First-principles data

Formula & Symmetry & Theory & V/N [Å3/atom] \\
\hline
BaInSiF & P4/nmm & SCAN+rVV10 & 23.3 \\